Simulation summary

compound, space group, case, theory, remark, incompressibility [GPa]
Ta2Ir5RuGe4, I4/mmm, -, MACE-MPA-0 (machine-learned potential), -, 272
Fe3RhSi4, #146, -, r2SCAN, doubtful, 208
Mg2BeCd3Te6, #156, -, PET-MAD-S 1.6 (machine-learned potential), -, 39
ScTa2Ga4, I4/mmm, on the lattice of ScV2Ga4, HSE06, -, 218
HfGeSi4N8, Pm, -, MACE-MPA-0 (machine-learned potential), -, 192
Ga4PAsSb2, #38, -, PBEsol, -, 61
Y3O, #182, -, SevenNet-l3i5 (machine-learned potential), -, 89
SrAgGa3, #107, -, PBEsol, -, 60
Cd4SeSPo2, #40, -, PBEsol, -, 44
MoNi2Cu, #123, -, PET-OMat-S (machine-learned potential), -, 188
Co7Au, #225, keeping the Co7Cu lattice, SevenNet-0 (machine-learned potential), -, 250
Cu5Al3, #156, -, PET-OMat-S (machine-learned potential), -, 116